| Formula | Symmetry | System | Theory | Remark | Theoretical bandgap [eV] | observed |
|---|---|---|---|---|---|---|
| C4H5BrClN3 | P-1 | +1.5% biaxial strain in the (001) plane | HISS | - | 3.98 | - |
| orthorhombic SrSnO₃ | #62 | shear strain of +5.4% between the [001] and [010] directions | DFT-LDA | - | 1.80 | unstrained SrSnO3 (perovskite, Pnma): optical gap 4.06 eV |
| Ti₂Cu₄Ni₂B | #139 | cell parameters taken from Ti₂Rh₄Ni₂B | GGA-PBEsol | - | 0.00 | - |
| In₄GaAlN₃As₃ | #8 | external pressure of 10 GPa | HSE | - | 0.00 | - |
| Sr2Ca2Bi2Se | I4/mmm | - | ωB97X | - | 4.28 | - |
| Ga₆P₂AsSb₃ | #156 | - | TASK | - | 0.00 | - |
| Si5Ge4Sn | Imm2 | - | HSE | - | 0.61 | - |
| Ti2SnMoS8 | Pmm2 | on the lattice of Ti2VMoS8 | DFT-LDA | - | 0.00 | - |
| NaPb₃Ta₂O₉ | #164 | - | DFT-LDA | - | 0.00 | - |
| Co₃Ni | #194 | external pressure of 8 GPa | PBEsol+SOC | - | 0.00 | - |
| Ag5SbTe4 | C2/m | - | HSE | - | 0.00 | - |
| Sc₂Zn₃Si | #69 | - | GGA-PBEsol | - | 0.00 | - |
| FeZn₂InN | #123 | - | HSE | not the ground state | 0.00 | - |
| Na2FeO4 | Cmcm | - | PBE0 | - | 3.55 | - |
| BaVNiP₂ | #119 | - | GGA-PBEsol | - | 0.00 | - |
| CS2 | Cmce | at 4 GPa | HSE06+D3 | - | 3.21 | - |